DFT results

GaCuTeS [Cc], electron carriers by r2SCAN with spin–orbit coupling => Seebeck coefficient (1e+18 cm⁻³ doping, 300 K) -237 uV/K, Seebeck coefficient (1e+19 cm⁻³ doping, 300 K) -85 uV/K, Seebeck coefficient (1e+20 cm⁻³ doping, 300 K) -52 uV/K
Cd₂HgSe₃ [Cc], electron carriers by HSE06 with spin–orbit coupling => Seebeck coefficient (1e+18 cm⁻³ doping, 300 K) -178 uV/K, Seebeck coefficient (1e+19 cm⁻³ doping, 300 K) -55 uV/K
HgMg₃Te₄ [P4̄3m], electron carriers by r2SCAN with spin–orbit coupling => Seebeck coefficient (1e+18 cm⁻³ doping, 300 K) -317 uV/K, Seebeck coefficient (1e+19 cm⁻³ doping, 300 K) -147 uV/K, Seebeck coefficient (1e+20 cm⁻³ doping, 300 K) -44 uV/K
Bi4O7 [P-1], electrons by HSE06 with spin–orbit coupling => Seebeck coefficient (1e+18 cm⁻³ doping, 300 K) -535 uV/K, Seebeck coefficient (1e+19 cm⁻³ doping, 300 K) -337 uV/K, Seebeck coefficient (1e+20 cm⁻³ doping, 300 K) -150 uV/K, Seebeck coefficient (1e+21 cm⁻³ doping, 300 K) -32 uV/K
Ag3Hg2In3Te8 [P-4], holes by r2SCAN with spin–orbit coupling (remark: The undoped crystal's own electrons and holes change the coefficient by 10 μV/K or more up to 10¹⁸ per cm³ at 300 K, up to 10¹⁹ at 600 K and up to 10¹⁹ at 900 K, and the second set's often at heavier doping and lower temperature too. Those values, of which some even have their sign reversed, hang on the gap, and on giving electrons and holes the same relaxation time. r2SCAN usually makes a gap too narrow. HSE06 gives these bands a gap of 0.48 eV) => Seebeck coefficient (1e+18 cm⁻³ doping, 300 K) 272 uV/K, Seebeck coefficient (1e+19 cm⁻³ doping, 300 K) 243 uV/K, Seebeck coefficient (1e+20 cm⁻³ doping, 300 K) 97 uV/K, Seebeck coefficient (1e+21 cm⁻³ doping, 300 K) 31 uV/K
InScSe₂ [R3̄m], holes by HSE06 with spin–orbit coupling => Seebeck coefficient (1e+18 cm⁻³ doping, 300 K) 312 uV/K, Seebeck coefficient (1e+19 cm⁻³ doping, 300 K) 135 uV/K, Seebeck coefficient (1e+20 cm⁻³ doping, 300 K) 36 uV/K
CdGa4As4Se [R3m], holes by HSE06 with spin–orbit coupling => Seebeck coefficient (1e+18 cm⁻³ doping, 300 K) 373 uV/K, Seebeck coefficient (1e+19 cm⁻³ doping, 300 K) 196 uV/K, Seebeck coefficient (1e+20 cm⁻³ doping, 300 K) 84 uV/K, Seebeck coefficient (1e+21 cm⁻³ doping, 300 K) 38 uV/K
KSeO₂F [P2₁/m], holes by HSE06 with spin–orbit coupling => Seebeck coefficient (1e+18 cm⁻³ doping, 300 K) 696 uV/K, Seebeck coefficient (1e+19 cm⁻³ doping, 300 K) 498 uV/K, Seebeck coefficient (1e+20 cm⁻³ doping, 300 K) 301 uV/K, Seebeck coefficient (1e+21 cm⁻³ doping, 300 K) 122 uV/K